Calculated properties

an O vacancy with added 2 F near the interface of SiO2 on the polar faces of 4H-SiC (model 3) (depth 0.8 Å from interface 1 into amorphous SiO2, 4H-SiC Si face (0001)) was studied in hybrid DFT (HSE06) (remark: one site in one model; shallow levels aren't counted), where its energetically favored charge state across the whole 4H-SiC bandgap equals 0.00 e. Within HSE06+D3(BJ), O_i near the a-HfO2/1L-MoS2 interface (0.2 Å into the monolayer MoS2 from interface 2, bonded to 1 Hf + 1 S at charge 0, bonded to 1 H + 2 Hf at charge -2) (remark: one site in one model; a metastable level; the defect moves or rebonds away from this site; its depth differs with its charge; this method missed its lab check) is found to have a thermodynamic charge transition level ε(-1/-2) relative to the valence band maximum of monolayer MoS2 of 1.75 eV, an EC − ε(-1/-2) for monolayer MoS2 of 0.37 eV, an E(-1/-2) − EV, with EV of amorphous HfO2 of 2.66 eV and an Ec − E(-1/-2), amorphous HfO2 of 2.89 eV. The band of the Ru-O stretch of O bonded to three Ru and Ti (the lower in wavenumber of 2 such; 2 modes per cell) at the reacting site after the step Ti(NMe2)4 → Ti(NMe2)3* + NMe2* on Ru(0001) with hcp-site O at one-quarter-monolayer coverage in a (2×2) arrangement (lateral cell size 1.0 nm²) was studied in DFT-PBEsol (remark: such values missed their lab check in r2SCAN+rVV10; the product may have lower forms), where its intensity-weighted mean harmonic frequency equals 424 cm-1. Within DFT (r2SCAN), a free-standing (112) nanofilm (thickness 0.47 nm) of tetragonal Al3Hf in I4/mmm (Al3Ti-type (D0₂₂), slab of 2 atomic layers) (remark: this method missed its lab check on elements' work functions) is found to have a work function of 4.15 eV. Within r2SCAN+rVV10, a shorted FeCAP made of (001)-oriented Pca21 HfO2 and (111)-oriented, nitrogen-terminated TaN electrodes (8 cation layers thick, TaN (NaCl structure) strained to the film's in-plane lattice, single-domain state, abrupt interfaces, polarization zero at cubic fluorite) (remark: this method missed its lab check; an electrode reconstructed; includes any change in the interface's bonding) is found to have a change in the interfacial barrier EC − EF on ferroelectric switching (P away from minus toward the electrode) of -2.02 eV and an effective screening length λ_eff of -0.114 angstrom. Vacancy-mediated tantalum diffusion in cubic IrAl in Pm-3m (substituting for Ir, as a complex with a vacant Ir site) was studied in DFT (r2SCAN), where its tantalum Bader net charge in the minimum-energy state equals -0.24 e, its μ(Ta) in the lowest-energy state equals 1.33 μB, its ground-state relaxation volume equals 0.5 Å3, its nearest tantalum-aluminum separation in the lowest-energy state equals 2.65 angstrom and its nearest tantalum-iridium separation in the lowest-energy state equals 2.97 angstrom. Within LDA on r2SCAN+rVV10 geometries, a free-standing (110) film of 10 cation layers cut from rock salt (Fm-3m) GaN (2×2 cell, with 3 H2O taken up on each face per 50 Å² cell) (remark: not checked against measurements; the film's outer layers changed phase; sensitive to the arrangement of H) is found to have an absolute vacuum-level difference between the two surfaces of 0.01 eV. Within transition-state theory with Eckart tunneling on ωB97M-V//ωB97X-D3(BJ), the gas-phase ligand exchange V(N(CH3)2)4 + SiH2Cl2 → V(N(CH3)2)3Cl + SiH2ClN(CH3)2 (remark: not checked against measurements; part of the path wasn't followed, so the barrier may be higher) is found to have a log10 k at 100 °C (high-pressure limit, k in cm³ molecule⁻¹ s⁻¹) of -19.8, a log10 k at 200 °C (high-pressure limit, k in cm³ molecule⁻¹ s⁻¹) of -19.0, a log10 k at 300 °C (high-pressure limit, k in cm³ molecule⁻¹ s⁻¹) of -18.5 and a log10 k at 400 °C (high-pressure limit, k in cm³ molecule⁻¹ s⁻¹) of -18.1. Within DD-PBE0 on HSE06 geometries, the N_O-Zn_Ga complex in monoclinic Ga2O3 (charge +3, spin 1/2, on the Ga site with 4 O at a mean 1.84 Å and the O site with 3 Ga at a mean 1.91 Å, about Cs symmetry, nucleus: N with 2 O at 1.36 Å, part of the defect and with the most spin) is found to have an isotropic ¹⁴N hfcc of 39.9 MHz, a ¹⁴N anisotropic hyperfine constant b (A∥ = a + 2b) of 40.7 MHz, a ¹⁴N quadrupole coupling constant e²qQ/h of 4.61 MHz and an atomic spin population (Voronoi partitioning) of 0.663 electrons. Within CCSD(T) with measured sublimation enthalpies and rev-vdW-DF2's formation energy of the solid, the reaction Ni(CH2CHCH2)Cp(g) + 4 SiH2I2(g) → NiSi2(s) + CpH(g) + 2 SiI4(g) + 3/2 C2H2(g) + 9/2 H2(g) is found to have a ΔH_rxn(298 K) of 1.34 eV. An In atom (bonded to 4 O and 1 H; to 5 O without the defect; 1.90 Å from the defect) at interstitial H (charge -1; as H on metal; nearest metals Ga at 1.7 Å, In at 1.9 Å, In at 2.9 Å, In at 3.2 Å and Ga at 3.6 Å) in amorphous In-Ga oxide (In:Ga = 2:1) was studied in DFT (r2SCAN) (remark: not checked against measurements; a learned potential made the glass; usually not the lowest form at this charge; without the cell's charged background, about 0.2 eV higher per unit of positive charge; with the core hole its sign may differ), where its initial-state chemical shift of the In 1s binding energy from its mean in the defect-free film equals 0.59 eV and its initial-state indium 1s core-electron binding energy minus that of the same atom without the defect equals 0.22 eV. hydrogen interstitial near the interface between orthorhombic HfO2(100) and amorphous SiO2 (distance to interface 1 = 0.9 Å, in a-SiO2, CN(O) = 1 at q = +1, CN(Si) = 1 at q = -1) was studied in hybrid DFT (HSE06) (remark: one site in one model; a metastable level; the H stays a proton, with its electrons on the stack's own atoms; this method missed its lab check), where its E(0/-1) − EV, with EV of amorphous SiO2 equals 2.80 eV and its Ec − E(0/-1), amorphous SiO2 equals 4.67 eV. the loss of one H atom from adsorbed CH3OH to the Mo(321) surface, leaving CH3O* and H*, at a CO precoverage of 9.0 per nm² (simulation cell of 1.11 nm² in the surface plane) was studied in optB88-vdW//rev-vdW-DF2 (remark: the same calculation in rev-vdW-DF2 missed its lab check on clean surfaces' barriers; the layer has a lower arrangement that the search missed; the layer rearranges into a higher form than its reference, and a lower one may exist; the search may have missed a lower arrangement of the layer; any barrier to entering the layer is left out), where its ETS relative to the gas-phase reactant equals -0.41 eV. A free-standing (0001) nanofilm (thickness 2.23 nm) of hexagonal Re in P63/mmc (10-atomic-layer film with current flowing along [1-100] at 300 K) was studied in DFT (r2SCAN) (remark: not checked against measurements), where its width-normalized ballistic conductance equals 29.9 G₀/nm, its ballistic electrical conductance divided by cross-section area equals 1.04 ×10¹⁵ S/m², its bulk-normalized ballistic conductance per area equals 0.934 and its conductivity relative to bulk at the same constant relaxation time equals 0.923. a regular Si-O bond near the interface of amorphous Al2O3 on amorphous SiO2 (0.4 Å into the amorphous Al2O3 from interface 1, total charge 0, reaction: among the atoms of Si-O + a free H atom, a step that breaks Al-O, Al-O and Al-O and forms Al-O and O-H) was studied in RPBE (remark: one path at one site in one model; a more direct path may be much lower; not checked against measurements), where its ETS relative to the isolated neutral site and a free H atom equals 1.43 eV. An O atom (neighbours Zn at 2.09 Å (which has 4 O), In at 2.22 Å (5 O), In at 2.23 Å (5 O), In at 2.34 Å (7 O)) in amorphous In-Ga-Zn-O (In:Ga:Zn = 2:1:2) (defect-free, melt-quenched sample 5) was studied in r2SCAN ΔSCF (remark: not checked against measurements; a learned potential made the glass), where its O 1s XPS binding energy shift vs. the mean over O atoms in the defect-free film equals -0.05 eV. Within r2SCAN+rVV10, the band of the symmetric Ge-H stretch of GeH2 bonded to two Ge (one mode per cell) at the reacting site after the step Ge2H6(g) → Ge2H5* + H* (at the two atoms of one dimer (bare Si and bare Ge)) on Si(001)-2×1 with all other surface sites capped by H (lateral cell size 2.4 nm²) (remark: the product may have lower forms) is found to have a mean internuclear distance r of the bonds taking part in the stretch of 1.534 angstrom and a Cartesian interatomic force constant along the bond of 15.5 eV/Å². The Se_P-v_P complex in zincblende InP in F-43m (charge +1, spin 1/2, about C1 symmetry, nucleus: In with 3 P at 2.55 to 2.60 Å and 1 In at 3.14 Å, with the most spin) was studied in PBEsol on HSE06 geometries (remark: this charge is never the stable one; the isotropic part lacks core polarization), where its ¹¹⁵In isotropic hyperfine constant equals 1402 MHz and its b(¹¹⁵In) (A∥ = a + 2b) equals 60.8 MHz. Within HSE06 ΔSCF, an O atom (bonded to 2 Si at 1.60 to 1.62 Å with an angle of 163°; 2.7 Å from the defect's centre; 3.8 Å into the amorphous SiO2 from the interface) at a Si dangling bond (backed by three O) with added CH3 (charge 0; 2.8 Å into the amorphous SiO2 from the interface) in a stack of SiO2/Si(001) stack (remark: atoms' shifts narrowly missed their lab check; one small model of the interface) is found to have an O 1s core-level shift (CLS) referenced to the same atom in the defect-free cell of -0.20 eV. Zn2SnO4 (P4122) with Ta replacing 12.5% of the Sn atoms, i.e. 1.5×10²¹ Ta atoms per cm³ (periodically doped with neutral impurities, r2SCAN cell parameters from before doping, excluding SOC) was studied in TASK on r2SCAN geometries (remark: the same calculation in HSE06 missed its lab check), where its calculated energy gap change due to doping, between the band edges of host character equals 0.129 eV. Within optB88-vdW//rev-vdW-DF2, the reaction SiCl4* → SiCl3* + Cl* on Si-terminated tetragonal WSi2(112) precovered with 7.2 N per nm² (1.24 nm² cell) (remark: the same calculation in rev-vdW-DF2 missed its lab check on clean surfaces' barriers; the barrier may be too high, as the path starts above the reactants' lowest state; the saddle has no imaginary mode on a rigid slab; the surface itself rearranges; the layer rearranges into a higher form than its reference, and a lower one may exist; the clean surface's value is doubtful) is found to have a change in transition-state energy from the clean surface, with both energies relative to the gas of 0.70 eV. Within HSE06 on r2SCAN geometries, an O atom (bonded to 3 Ga; 2.71 Å from the defect) at an O vacancy (charge +2; the missing O was bonded to 3 Ga; nearest metals Ga at 1.9 Å, Ga at 2.2 Å, Ga at 2.3 Å, Ga at 3.0 Å and Ga at 3.5 Å) in amorphous Ga-Zn-O with Ga:Zn = 5:1 (remark: such values missed their lab check; a learned potential made the glass) is found to have a C_Q(¹⁷O) of 4.31 MHz. Within DFT-PBEsol, perovskite CaTiO3 with 2 Nd for Ca and 1 Ca vacancy in 8 formula units (lowest arrangement found, stress-free, space group Pmm2, pseudocubic axes a ≤ b ≤ c) (remark: not checked against measurements; the perovskite cell's tilts and polarity may come from its cation order) is found to have an average cation–anion–cation bond angle between linked octahedra of 154.7 °. Within ωB97M-V/SMD//B3LYP-D4, the aqueous cleavage of the Si-O bond of Si(OH)3-OSO2OH (a cluster model of SiO2 in sulfuric acid) by water (helped by NH3) (plus 3 explicit H2O, etchant conc. 1 M, proceeding associatively) (remark: this method missed its lab check) is found to have a gas-phase electronic energy term in the Gibbs free energy barrier ΔG‡ at 25 °C of 95.5 kJ mol⁻¹, a solvation contribution to the Gibbs free energy of activation (implicit solvent, 25 °C) of -62.6 kJ mol⁻¹, a zero-point correction to the Gibbs free energy barrier at 25 °C of -1.2 kJ mol⁻¹, a thermal enthalpy term in the activation free energy at 25 °C of -3.5 kJ mol⁻¹ and a −TΔ‡S (25 °C) of 5.8 kJ mol⁻¹. An In atom (neighbours O at 2.09, 2.10, 2.11, 2.14, 2.19 and 2.63 Å; nearest metal In at 3.22 Å; 3.15 Å from the defect) at interstitial H (charge +1; as a hydroxyl; nearest metals Ga at 2.5 Å, In at 2.5 Å, In at 2.6 Å, In at 2.6 Å and In at 3.1 Å) in amorphous In-Ga oxide (In:Ga = 3:1) was studied in LAK on r2SCAN geometries (remark: such values missed their lab check, which had only other elements; a learned potential made the glass), where its ¹¹⁵In quadrupolar coupling constant C_Q equals 173 MHz and its quadrupole asymmetry parameter η equals 0.23. Within DFT-PBEsol, a Re_C center in cubic C in Fd-3m (charge state +1, 2 unpaired electrons) (remark: from a small supercell, whose images affect the defect strongly) is found to have a Re self-force constant (same in all directions) of 50.2 eV/Å². Within RPBE//r2SCAN+rVV10, the etch reaction ZnF2(s) + H2O(g) → ZnF(OH)(g) + HF(g) of bulk ZnF2 in P42/mnm (remark: only r2SCAN+rVV10 has a lab check's verdict) is found to have a total reaction energy per atom removed of 1.56 eV. A neutral Te atom on Si's site in clean Si(001)-2×1, with its top layer of Ge (2.36 nm² cell) was studied in RPBE//r2SCAN+rVV10 (remark: r2SCAN+rVV10 missed its lab check; may include the trapping of the dopant's carrier), where its E_seg, 9th → 2nd layer (negative if favorable) equals -1.82 eV, its E_seg, 9th → 3rd layer, between dimer rows (negative if favorable) equals -0.73 eV, its ΔE(9→4) between dimer rows, negative when favorable equals -0.56 eV and its E(layer 6) − E(layer 9) equals -0.19 eV. Si on Al's site at the Sb core of the 30° Shockley partial in AlSb in F-43m (Burgers vector 1/6⟨112⟩, line along ⟨110⟩, glide plane (111), core structure: glide set, with its core atoms paired along the line, one defect per 17.5 Å of line) was studied in HSE06 on r2SCAN geometries (remark: not checked against measurements), where its lowest-formation-energy charge state in the dislocation core, EF at midgap equals -1 e, its thermodynamically stable defect charge state in bulk, midgap Fermi level equals 1 e, its ε(+1/0) − E_VBM in the bulk equals 1.47 eV and its ε(0/-1) − E_VBM in the bulk equals 1.53 eV. Within DFT-PBEsol, rhodium cluster (3 atoms) on SiO2 (α-cristobalite, (101) surface, 4.9 NH2 per nm²) (most stable configuration found, no reaction with the surface) (remark: the same calculation in r2SCAN+rVV10 missed its lab check; rests on an intact structure that is metastable against reacting with the surface; the surface is metastable, as it has a lower form) is found to have a per-atom dissociation energy of the supported cluster into isolated adatoms of 0.55 eV, a formation energy per metal atom (reference: bulk metal) of 3.15 eV and a per-atom atomization energy of the supported cluster, to free atoms and the bare surface of 3.53 eV. Within r2SCAN + one-dimensional multiphonon theory with HSE06 coupling, a Cd_In center in cubic In2O3 (In site type: 6 × O at mean 2.19 Å, spin polarization 1 μB at q = 0 and 0 μB at q = -1) (remark: other routes probably dominate; such values missed their lab check badly, and real capture can be far faster) is found to have an electron capture cross section by direct multiphonon emission at 300 K for the defect in charge state 0 of 1.9e-21 cm². Within DFT-PBEsol, Ru substituting for Al at the coincidence interface of RuAl(110) with O-terminated α-quartz SiO2(0001) (one antisite atom per 1.26 nm², matched at 10:6 surface cells, rotated by 0°, SiO2 strained by 1.1% and -1%) (remark: the same calculation in r2SCAN missed its lab check; an idealized interface, with no sites tried inside the SiO2; the partner has distorted; the interface was relaxed in a higher electronic state; the conductor would break within itself first; the fracture surfaces are metastable; the bare oxygen-rich face may have a lower form) is found to have a Rice–Wang change in the work of separation per antisite atom on the RuAl fracture surface (negative if embrittling) of -0.48 eV.